We ran DFT (r2SCAN) on LaCu2Zn2 [I4/mmm] (+3% biaxial strain in the (110) plane, other dimensions held) and found that its DOS within ~0.2 eV of EF is 0.652 states/eV per atom, its E(ε) − E(0) is 16.06 meV atom⁻¹ and its average in-plane stress (tensile positive) is 4.395 GPa.
We ran LDA (VWN) on tetragonal Nb3Te2 [I4/mmm, No. 139] (-1% isotropic strain within the (001) plane) and found that its DOS within ~0.2 eV of EF is 0.483 states/eV per atom.
When tetragonal CaFe2Si2 [I4/mmm, No. 139] ([100] axis strained uniaxially by -2%) is calculated with SCAN+rVV10, the DOS within ~0.2 eV of EF is 0.416 states/eV per atom, the spin polarisation near the Fermi level is 46.63 %, the largest local spin magnetic moment μ_spin is 2.134 μB, the E(ε) − E(0) is 1.650 meV atom⁻¹ and the uniaxial normal stress (compression negative) is -1.718 GPa.
We ran HSEsol on tetragonal Sc3In2Al [P4/mmm, No. 123] and found that its DOS within ~0.2 eV of EF is 0.526 states/eV per atom.
When orthorhombic vanadium disilicide [Cmcm, No. 63] is calculated with r2SCAN+rVV10, the DOS within ~0.2 eV of EF is 0.453 states/eV per atom.
When TaNb6In [Pm-3] is calculated with AM05+SOC, the DOS within ~0.2 eV of EF is 0.957 states/eV per atom.
We ran LDA+SOC on ZrAl3-type Pd3In [I4/mmm, No. 139] and found that its DOS within ~0.2 eV of EF is 0.454 states/eV per atom.
We ran DFT (r2SCAN) on TiPdGe [P-62m] (-1% uniaxial strain along [11-20]) and found that its DOS within ~0.2 eV of EF is 0.513 states/eV per atom, its E(ε) − E(0) is 0.870 meV atom⁻¹ and its uniaxial normal stress (compression negative) is -1.584 GPa.